crystal & system & method & remark & result \\
\hline
amorphous InGaZnO4 & In atom (bonded to 5 O; 3.04 Å from the defect) at interstitial H (charge -1; as a hydroxyl; nearest metals Ga at 2.5 Å, Zn at 2.7 Å, In at 3.0 Å, In at 3.2 Å and Zn at 3.6 Å) & r2SCAN & such values missed their lab check, which had only other elements; a learned potential made the glass; metals trap two of the electrons, and in HSE06 such forms are almost never as stable as charge +1; includes a lasting rearrangement of the glass & quadrupole coupling C_Q of ¹¹⁵In -354 MHz; field-gradient asymmetry η 0.52 \\
amorphous Si3N4 with 4.3 NH2 and 4.3 NH per nm² & HfI4 adsorbed on a full inhibitor layer of acetylacetone (enol) (bound by Hacac + NH2* → C5H7O2* + NH3; 3.4 per nm²), less one molecule per cell,, 1.16 nm² cell & r²SCAN+rVV10 & not checked against measurements; one patch of a glass that a learned potential made; the slab has a lower form & molecular adsorption energy (negative if bound) -1.66 eV \\
gaseous TiF2(OH)⁻ & singlet, anion of: difluoro(hydroxo)titanium & B2GP-PLYP-D3(BJ)//ωB97X-D3(BJ) & - & electronic energy of the triplet relative to the singlet 0.07 eV \\
gas-phase reaction Pt(CH2CHCH2)2 → PtH(CH2CHCH2) + CH2CCH2 & - & rev-vdW-DF2//PBE0-D3(BJ) & the same calculation in ωB97M-V missed its lab check on main-group barriers; the saddle lies below the separated products; a bond opens before this saddle, over an unknown barrier & activation enthalpy at 298 K (one step) 121.0 kJ/mol \\